formula, symmetry, theory, result
Bi2MgI2, R-3m, r2SCAN+rVV10, crystallographic density D_x 6.22 g/cm³; signed distance to the hull of all other phases (positive above) 53 meV atom⁻¹; E_coh 2.64 eV atom⁻¹
InAlTeO6, P2, r2SCAN meta-GGA, E_f -1.91 eV atom⁻¹